Calculated properties

| compound | symmetry | system | method | remark | result |
|---|---|---|---|---|---|
| β-ZrF4(100) bearing one additional ZrF4 unit | - | reaction Zr(NMe2)3* + F* + Ga(NMe2)3(g) → Zr(NMe2)4* + GaF(NMe2)2(g) at the added Zr atom (originally bonded to 6 F), lateral cell area of 1.54 nm² | HSE06-D3(BJ)//r2SCAN+rVV10 | not checked against measurements; a state may be metastable | reaction energy of the ligand's uptake 0.95 eV |
| clean Cu(100) single-crystal surface | - | ordered monolayer of the thiol C7H8S (R-SH → RS* + ½ H2, R = benzyl), 5.26 molecules/nm², 2 per cell | rev-vdW-DF2 | this kind of calculation missed its lab check; without the metal adatoms that real thiolates bind | coating thickness t (highest atom of the surface before coating to highest atom of the monolayer, H ignored) 7.2 angstrom |
| ligand redistribution HfF4(g) + GeH4(g) → HfHF3(g) + GeH3F(g) | - | - | collision-limit rate theory on CCSD(T)//ωB97X-D3(BJ) | not checked against measurements; no saddle was found, and the real rate may be far lower | base-10 logarithm of an upper limit to the limiting high-pressure rate constant k_∞ in cm³ molecule⁻¹ s⁻¹ at 100 °C -31.4; base-10 logarithm of an upper limit to the limiting high-pressure rate constant k_∞ in cm³ molecule⁻¹ s⁻¹ at 200 °C -26.5; base-10 logarithm of an upper limit to the limiting high-pressure rate constant k_∞ in cm³ molecule⁻¹ s⁻¹ at 300 °C -23.2; base-10 logarithm of an upper limit to the limiting high-pressure rate constant k_∞ in cm³ molecule⁻¹ s⁻¹ at 400 °C -21.0 |
| adsorbate-free Si(111)-2×2 surface with adatoms | - | band of the bend of SiH bonded to three Si (2 modes per cell) at the reacting site after the step SiH2Cl2(g) → SiHCl2* + H* (at an adatom and the nearest rest atom (bare Si and bare Si)), lateral cell size 1.5 nm² | r2SCAN+rVV10 | not checked against measurements; the product may have lower forms | surface-normal component of the infrared intensity per cell 0.0 km/mol |
| transition state for the abstraction channel leading to Si(CH3)3 + CHF3 in the gas-phase reaction of SiH(CH3)3 with CF3 | - | doublet PES | ωB97X-D3(BJ) | - | interatomic distance R(Si-H) of the cleaving bond 1.63 angstrom; bond order (Mayer) of the Si–H bond undergoing cleavage 0.64; C-H distance (forming bond) 1.57 angstrom; forming-bond C-H Mayer BO 0.33 |
| ZrN | Fm-3m, No. 225 | vacancy-mediated Cd diffusion, at a N lattice site with a paired N vacancy, rich limits bounded by the pure elements or by spontaneously forming vacancies, no competing compounds included | RPBE on r2SCAN geometries | the same calculation in r2SCAN missed its lab check; diffusion in real samples may be far faster | activation energy of diffusion with equilibrium vacancies, Zr-rich 2.94 eV; activation energy of diffusion with equilibrium vacancies, N-rich 4.91 eV |
| a-GaZnO (Ga:Zn = 5:1) | - | O atom (bonded to 2 Ga and 1 Zn; 2.84 Å from the defect) at interstitial H (charge -1; as H on metal; nearest metals Ga at 1.5 Å, Ga at 2.4 Å, Ga at 2.6 Å, Ga at 3.0 Å and Ga at 3.1 Å) | DFT (r2SCAN) | not checked against measurements; a learned potential made the glass; usually not the lowest form at this charge; without the cell's charged background, about 0.2 eV higher per unit of positive charge; with the core hole its sign may differ | initial-state O 1s core-level binding energy shift relative to the O average in the defect-free film -0.62 eV; initial-state O 1s core-level shift (CLS) from the same atom's binding energy in the pristine structure -0.20 eV |
| β-Si3N4(0001) surface terminated with 6.0 NH2 and 6.0 NH per nm² | - | band of the C-C stretch of CH3 bonded to C (mixed with the N-C stretch of CH3 bonded to N; the higher in wavenumber of 2 such; 2 modes per cell) at the reacting site before the step N-Hf(NH2)(NEtMe)2* + NH3 → N-Hf(NH2)2(NEtMe)* + HNEtMe (earlier: Hf(NEtMe)4 binds at N-H and loses NEtMe as HNEtMe, then NH3 replaces the grafted group's NEtMe with NH2, releasing HNEtMe), lateral cell size 1.5 nm² | rev-vdW-DF2 | - | mean length of the bonds involved in the stretch 1.528 angstrom |
| a-GaZnO (Ga:Zn = 1:2) | - | O atom (bonded to 1 Ga and 3 Zn; 3.80 Å from the defect) at an O vacancy (charge +2; the missing O was bonded to 1 Ga and 3 Zn; nearest metals Zn at 2.3 Å, Zn at 2.4 Å, Zn at 2.7 Å, Ga at 3.0 Å and Ga at 3.5 Å) | HSE06 on r2SCAN geometries | such values missed their lab check; a learned potential made the glass | ¹⁷O quadrupole coupling constant (C_Q) 2.03 MHz |
| hydroxylated (-111) face of monoclinic-phase HfO2 bearing 2.3 terminal and 2.3 bridging OH groups per square nanometer | - | surface Hf atom (bonded to 7 O; 1.8 Å below the adsorbate-free surface's top heavy atom) beside intact adsorbed TaF5, coverage 0.76 × 10¹⁴ cm⁻² | HSE06 ΔSCF on r2SCAN+rVV10 geometries | its lab check passed, but had no case like this; partly dissociated, with a bond stretched by over 18%; a bond of the surface opens; less sure for a transition metal in a compound | binding energy offset of the hafnium 4f7/2 photoemission peak from the substrate's own peak 0.01 eV |
| first-order saddle point on the gas-phase protolysis pathway from Ga(CH3)3 + CH3SH to Ga(CH3S)(CH3)2 + CH4 | - | singlet PES | ωB97X-D3(BJ) | - | magnitude of ν_imag 1264 cm⁻¹; internuclear distance R(Ga–H) of the additional bond between the two reactant fragments 1.87 angstrom; Mayer bond order of the extra gallium–hydrogen bond connecting the two reactant fragments 0.13; Hirshfeld partial charge summed over the first reactant's atoms -0.01 e |
| *(CH3)3CNH2 → *CH3C(CH2)(CH3)NH2 + *H on CH2CHCH2*-precovered Ir(111), 2.9 CH2CHCH2* nm⁻² | - | simulation cell of 1.03 nm² in the surface plane | optB88-vdW//rev-vdW-DF2 | the same calculation in rev-vdW-DF2 missed its lab check on clean surfaces' barriers; any barrier to entering the layer is left out | transition-state energy relative to the gas-phase reactant -0.28 eV |
| GeSe2 (amorphous) | - | reaction Se-Se + H2S → Se-SH + H-Se of one molecule with one Se-Se bond, at one 2.34 Å bond picked for a low transition state and for a low product, with the attacked Se bonded to 1 Se and 1 Ge, and the leaving Se to 1 Se and 1 Ge at an angle of 101° to the bond | r2SCAN on r2SCAN+rVV10 geometries | the same calculation in r2SCAN+rVV10 missed its lab check on reaction energies; a learned potential made the glass; counted from a lower form of the glass | energy change on reaction, starting from the free gas and the gas-free glass (negative when favoured) 0.22 eV |
| a-InZnO (In:Zn = 1:2) | - | Zn atom (bonded to 4 O; to 3 O without the defect; 3.75 Å from the defect) at interstitial H (charge -1; as H on metal; nearest metals Zn at 1.6 Å, Zn at 1.7 Å, In at 2.8 Å, Zn at 2.8 Å and Zn at 3.3 Å) | DFT (r2SCAN) | such values missed their lab check; a learned potential made the glass; usually not the lowest form at this charge | ⁶⁷Zn quadrupole coupling constant (C_Q) -21.5 MHz; electric-field-gradient (EFG) asymmetry η 0.66 |
| initially bare InP(110), after adsorbing 10.9 Cl per nm² | - | 1.47 nm² cell | r2SCAN+rVV10 | a rebuilt layer, which a real surface needn't reach; this method missed its lab check on level shifts | vacuum potential energy step change from the unmodified surface, relative to the deep-slab potential 1.24 eV |
| near-surface B diffusion into the Sc-terminated ScSi(010) slab | - | axes c < a < b, 1.7 B atoms/nm², from the most stable surface site to the most stable site within 2.15 Å below the surface | BEEF-vdW + harmonic transition-state theory on rescaled rev-vdW-DF2 geometries and vibrations | not checked against measurements | log₁₀ rate constant (s⁻¹) at 200 °C 5.9; log₁₀ rate constant (s⁻¹) at 300 °C 7.0; log₁₀ rate constant (s⁻¹) at 400 °C 7.8 |
| aqueous conversion of [Hf(C3H6NO3)(OH)3(H2O)] (distorted octahedral, singlet, ligand bound by 1 alcohol O and 1 carboxyl O, protonated at amine N) to [Hf(C3H5NO3)(OH)2(H2O)2] (capped octahedral, singlet, ligand bound by 1 alcohol O, 1 amine N and 1 carboxyl O) | - | balanced by liquid water; ligand, in any protonation state: L-serinate | ωB97M-V/SMD//B3LYP-D4 with no outer waters | not checked against measurements | standard Gibbs energy difference (products − reactants) at 25 °C -7.8 kJ mol⁻¹ |
| a-Si2N2O with coverages of 1.7 nm⁻² for NH2, 3.4 nm⁻² for OH and 3.4 nm⁻² for NH | - | etch step (*N)(*O)2Si(NH2) + HF(g) + NH3(g) → (*N)(*O)2SiF + NH3(g) + NH3(g) (HF replacing NH2, with NH3 as the proton's relay), at the silicon atom that originally has 1.63 and 1.64 Å Si-O bonds and 1.71 and 1.72 Å Si-N bonds, losing the 1.71 Å bond, 1.18 nm² per cell | HSE06-D3(BJ)//r2SCAN+rVV10 | r2SCAN+rVV10 missed its lab check on barriers; a higher saddle may lie on the way; a proton is already shared or passed in the adsorbed state; its edge-sharing tetrahedra may be unusually reactive; one patch of a glass that a learned potential made; one site of one small amorphous model; other bonds change too; the saddle covers only a later part of the step; the saddle may be that of another motion; the surface is metastable, as it has a lower form | reaction barrier measured from the adsorbed initial state 0.47 eV |
| amorphous Na2Si2O5 | - | reaction Na-O + NH3 → Na-NH2 + H-O of one molecule with one Na-O bond, at one 2.28 Å bond picked as typical, with the attacked Na bonded to 5 O, and the leaving O to 1 Si and 3 Na at angles of 86°, 99° and 134° to the bond, in the product | r2SCAN+rVV10 | a learned potential made the glass; other bonds change too | net charge on the attacked Na by Bader partitioning 0.89 e; partial charge (Bader) on the leaving O -1.57 e; atoms-in-molecules (AIM) net charge of the molecule's nitrogen -1.47 e; net atomic charge of the transferred H from Bader analysis 0.67 e |
| amorphous In-Ga-Zn-O (In:Ga:Zn = 1:3:2) | - | O atom (of a hydroxyl; neighbours Ga at 1.96 Å (which has 3 O), Zn at 2.01 Å (5 O), Zn at 2.20 Å (4 O); H at 1.000 Å; 1.0 Å from the defect) at an O vacancy holding two H (charge +2; as one H on metal and a hydroxyl; the missing O was bonded to 2 Ga and 2 Zn; nearest metals Zn at 1.5 Å, Ga at 1.9 Å, Zn at 2.2 Å, Ga at 2.3 Å and Ga at 3.3 Å) | DFT (r2SCAN) | not checked against measurements; a learned potential made the glass; without the cell's charged background, about 0.2 eV higher per unit of positive charge; with the core hole its sign may differ | initial-state O 1s core-level binding energy shift relative to the O average in the defect-free film 1.20 eV; initial-state O 1s core-level shift (CLS) from the same atom's binding energy in the pristine structure 0.90 eV |
| OsSi | Pm-3m, No. 221 | unsupported (100) film with a thickness of 3.09 nm, made, atomic layers: 21, termination: Si on both faces | DFT (r2SCAN) | magnetic here, unlike the bulk, perhaps spuriously; functionals differ widely on its moments; another spin state competes | density of states at the Fermi level 0.220 states/(eV atom) |
| missing O atom near the interface of an Al2O3 film on Si(001) | - | 1.0 Å on the Al2O3 side of interface 2, the lower Si(001)/Al2O3 interface, site bonded to 2 Al, 1 Si | hybrid DFT (HSE06) | one site in one model; shallow levels aren't counted; a nearby site is lower; a lower state of another sort isn't counted | thermodynamically stable charge state across the entire band gap of Si 0.00 e |
| surface reaction CH3CH(CH3)NCHCHNC(CH3)CH3_ads → CH3CH(CH3)NCHCHNC(CH2)CH3_ads + H_ads on NiSi(010) terminated by both Ni and Si atoms (axis convention b < a < c) | - | - | harmonic transition-state theory on rev-vdW-DF2 | this method missed its lab check on barriers | log₁₀ of the forward rate constant k_f (s⁻¹) at 200 °C 4.8; log₁₀ of the forward rate constant k_f (s⁻¹) at 300 °C 6.3; log₁₀ of the forward rate constant k_f (s⁻¹) at 400 °C 7.3; log₁₀(k_−1/s⁻¹), reverse step, per site with θ = 1 for each reacting adsorbate, T = 300 °C 3.2 |
| atomic H adsorbed on Mo(321) precovered with 1.2 C6H6 per nm² | - | 1.67 nm² cell | optB88-vdW//rev-vdW-DF2 | the same calculation in rev-vdW-DF2 missed its lab check on clean surfaces | ΔE_f (vs. H2(g)) -0.80 eV |